SiClCH3 adsorbed on Cu(111) | rev-vdW-DF2 | shortest bond from adsorbate Si to surface Cu 2.30 Å | C-H bond length within the adsorbate 1.10 Å | C-Si bond length within the adsorbate 1.88 Å | Si-Cl bond length within the adsorbate 2.13 Å